Sc5CoGa4 (P4/mmm), under biaxial strain of -3% in the (001) plane
functional: PBEsol
average in-plane normal stress (+ tensile, − compressive): -2.244 GPa